* h-BN (P63/mmc), vacancy of B, at the measured lattice, charge -1, spin 1, about D3h symmetry, nucleus: B with 3 N at 1.44 to 1.45 Å, 2.81 Å from the atom with the most spin, mean of 3 alike: r²SCAN on HSE06 geometries quadrupole coupling eQVzz/h of ¹¹B 3.69 MHz, net spin on the atom (in its Voronoi cell) -0.003 electrons